First-principles data

compound, space group, system, theory, substitution energy E_sub [eV]
As2Ga3P, "P3m1, trigonal", "Se_P center, in-plane biaxial strain of +0.5%, (0001) orientation (pseudocubic {111}), 1-in-4 substitution", MACE-MPA-0 (machine-learned potential), -0.1
B6Mg2Y, "P2/m, monoclinic", "Hf_Y center, 1 out of 4", PBEsol, -1.2